Calculated properties

Formula, Case, Functional, Remark, Decadic logarithm of the uptake rate ratio r(Ru(0001))/r(SiO2) at 150 °C, Decadic logarithm of the uptake rate ratio r(Ru(0001))/r(SiO2) at 250 °C, Decadic logarithm of the uptake rate ratio r(Ru(0001))/r(SiO2) at 350 °C
pristine Ru(0001) compared to a-SiO2 with a surface OH density of 4.1 per nm², "initial uptake of (cyclopentadienyl)tris(dimethylamido)hafnium after the inhibitor butanal (100 Pa; a layer with a one-molecule gap in each cell wherever it stays), precursor at 10 Pa", transition-state theory on rev-vdW-DF2//r²SCAN+rVV10 (no better than guessing on published processes), "this method missed its lab check on sticking probabilities; first steps on ideal surfaces, not a film's selectivity; one patch of a glass that a learned potential made; the slab has a lower form; this approach missed its lab check on selectivity; uptake on Ru(0001) may be too high", -6.5, -7.3, -7.8